{"compound": "Gd6As2PSb3", "space_group": "C2/m, no. 12", "method": "HSE06", "DOS near E_F (about ±0.4 eV) [states/eV per atom]": 0.104, "spin polarisation near the Fermi level [%]": 28.23, "highest spin moment of any atom [Bohr magnetons]": 7.065}
{"compound": "SbTeSe4", "space_group": "P2/m, no. 10", "method": "r²SCAN", "DOS near E_F (about ±0.4 eV) [states/eV per atom]": 0.355, "Γ-point frequency of the computational cell's topmost phonon branch [1/cm]": 198.7}